We ran r2SCAN+rVV10 on sphalerite-type AlN with Sr and Hf occupying 4.17% and 4.17% of the cation sublattice, respectively (stress-free, one quasi-random Al44Sr2Hf2N48 cell) and found that its CN_eff(Al) is 4.0, its average bond length lav of Al is 1.900 angstrom, its CN_eff(Hf) is 4.0, its average bond length lav of Hf is 2.036 angstrom, its CN_eff(Sr) is 4.0 and its average bond length lav of Sr is 2.325 angstrom.

We ran r2SCAN ΔSCF on r2SCAN+rVV10 geometries on an I atom (bonded to 3 Cu of the surface; one of 3 alike) of reacted SbI3 (split into Sb (on Cu) and 3 × I (on Cu)) on uncovered (111) face of copper (coverage 1.14 per nm²) (remark: its lab check passed, but had no case like this; other products may be lower) and found that its EB(I 3d5/2) (EF = 0, calibrated to one experimental line) is 619.35 eV.

We ran r2SCAN-D4/SMD//B3LYP-D4 on H3PO4 attack on a Ge(OGeH3)(OH)2-OGeH3 cluster representing GeO2 with Ge–O bond rupture in aqueous medium (3 further explicit waters, etchant at 1 mol/L, associative path) (remark: this method missed its lab check; in ωB97M-V/SMD it lies below a neighboring minimum, so is no barrier from that side) and found that its Gibbs free energy of the first transition state (Ge-O bond formation and H transfer) relative to the separated reactants at 25 °C is 9.2 kJ/mol.

We ran r2SCAN+rVV10 on the removal of one surface atom as Ru(g) on initially clean Ru(10-10) after adsorption of 17.4 S atoms per nm² (0.92 nm² cell) (remark: not checked against measurements; a rebuilt layer, which a real surface needn't reach; an upper bound; r2SCAN+rVV10's magnetism here may be an artefact) and found that its minimum removal energy over the sites sampled, any ligands coming from the surface is 6.93 eV.